| Formula | Symmetry | Functional | Remark | Enthalpy of mixing ΔH_mix from the P2/c end members BiNbO4 and BiTaO4 [meV per atom] |
|---|---|---|---|---|
| Bi2TaNbO8 | P2, No. 3 | DFT-LDA | doubtful: it includes the strain energy of another functional's geometry | 0.317 |